Simulation summary

Formula, Space group, Case, Functional, Remark, Result, experiment
Ga2Al3PAs4, #44, at 2 GPa, hybrid DFT (HSE06), -, unit-cell parameter a 3.956 Å; cell parameter along the b axis 3.956 Å; cell parameter along the c axis 27.96 Å; ρ 4.183 g/cm3; nearest-neighbor distance averaged over all atoms 2.416 Å; minimum first-shell distance around P 2.375 Å, -
Bi2MgO6, #136, +1% uniaxial strain along [001], PBE0-1/3, -, theoretical lowest direct band-gap energy E_dir 2.324 eV, "unstrained Bi2MgO6 (trirutile, P42/mnm): band gap 1.61 eV"
NaKO, #129, -, DFT (PBEsol), without LO-TO splitting, highest Γ-point phonon frequency 329 cm-1, -
BaSiN2, #122, +1.6% biaxial strain in the (110) plane, hybrid DFT (HSE06), -, min. optical phonon freq. at Γ (imag. as negative) 65.34 cm-1, -